Calculated properties

With r2SCAN+D3(BJ), we obtain for a nanosheet of In6TeS3Se2 [No. 8] (1 layer) a theoretical lowest direct bandgap of 1.828 eV.
Calculations on the SrCuBiSe3 (010) surface [No. 11] (4.1 Å film) with optB88-vdW (remark: doubtful: it includes the strain energy of another functional's geometry) yield a surface energy γ of 0.5 J m-2.
With DFT (r2SCAN), we obtain for a Lu_Nb center in Nb3Au [No. 223] (1 in 24) an a-axis length of 5.236 Å, a mean dopant–neighbour distance over the 14 closest atoms of 3.088 Å and a ΔV_atom/V_atom of 1.118 %.
With DFT (r2SCAN), we obtain for Cr substituting for Fe in Y2FeIr4P3 [P-4m2] (1 in 4) an a-axis length of 4.031 Å, a lattice parameter c of 9.876 Å, a mean dopant–neighbour distance over the 4 closest atoms of 2.393 Å and a ΔV_atom/V_atom of -0.031 %.